We ran harmonic transition-state theory on RPBE//rev-vdW-DF2 on *CH<sub>3</sub>CHC → *CH<sub>2</sub>CHC + *H over Rh(211) and found that its log10 of the forward rate constant in s⁻¹ at 200 °C is 9.8, its log10 of the forward rate constant in s⁻¹ at 300 °C is 10.2, its log10 of the forward rate constant in s⁻¹ at 400 °C is 10.5 and its log₁₀(k_−1/s⁻¹), reverse step, per site with θ = 1 for each reacting adsorbate, T = 300 °C is 7.8.